{"compound": "CrAu2", "space_group": "Pnma, orthorhombic", "method": "r²SCAN", "remark": "not the ground state", "total magnetic moment per atom [μB per atom]": 1.40}
{"compound": "RuPtCuAl", "space_group": "F-43m", "method": "GGA-PBEsol", "remark": "doubtful", "total magnetic moment per atom [μB per atom]": 0.07}
{"compound": "KFeO6Br", "space_group": "P312, trigonal", "system": "at 5 gigapascals", "method": "B1WC", "total magnetic moment per atom [μB per atom]": 0.22}
{"compound": "Fe2InSi", "space_group": "P4/mmm, tetragonal", "system": "in the Fe2AlSi lattice", "method": "LDA (VWN)", "total magnetic moment per atom [μB per atom]": 0.08}
{"compound": "Fe13Ge3", "space_group": "Pm-3m, cubic", "system": "(001) plane strained biaxially by +1.5%", "method": "HSE", "total magnetic moment per atom [μB per atom]": 2.23}
{"compound": "FeIr6Cu", "space_group": "P4/mmm, tetragonal", "system": "in the FePt6Cu lattice", "method": "GGA-PBEsol", "total magnetic moment per atom [μB per atom]": 0.38}
{"compound": "CoNiAgCu", "space_group": "Pmm2, orthorhombic", "method": "HSE", "total magnetic moment per atom [μB per atom]": 0.76}
{"compound": "NiF3", "space_group": "R-3, rhombohedral", "method": "vdW-DF2", "total magnetic moment per atom [μB per atom]": 0.25}